First-principles data

| Crystal | Case | Functional | Remark | Result |
|---|---|---|---|---|
| Ru(0001), with a quarter layer of O in hcp hollows (2×2) | C atom (in C6H14NSi; bonded to 3 H and C; one of 4 alike) of reacted SiH3(NiPr2) (split into C6H14NSi (on O and Ru) and 3 × H (on Ru)), coverage 0.99 per nm² | r2SCAN ΔSCF on r2SCAN+rVV10 geometries | not checked against measurements; other products may be lower | initial-state contribution to the C 1s core-level shift relative to C bonded to 3 H and C in gas-phase SiH3(NiPr2) (work function of the adsorbate-free surface added) 0.75 eV |
| (111) surface of TiN with a full oxygen overlayer where the next nitrogen layer would lie and hydrogen on every third oxygen atom | C atom (in C6H19N2Si, which has no bond to the surface; bonded to 3 H and N; C-N 1.49 Å; one of 3 alike) of reacted SiMe2(NMe2)2 (turned into C6H19N2Si (with H from the slab, with no bond to the surface)), coverage 1.08 per nm² | r2SCAN ΔSCF on r2SCAN+rVV10 geometries | not checked against measurements; an idealized termination; other products may be lower | initial-state part of the C 1s shift (relative to C bonded to 3 H and N in gaseous SiMe2(NMe2)2, after adding the adsorbate-free surface's work function) 1.56 eV |
| adsorbate-free Ir(111) | C atom (bonded to 3 H and C) of intact adsorbed EtCOOH, coverage 0.98 per nm² | r2SCAN ΔSCF on r2SCAN+rVV10 geometries | not checked against measurements | initial-state part of the C 1s shift (relative to C bonded to 3 H and C in gaseous EtCOOH, after adding the adsorbate-free surface's work function) 1.13 eV |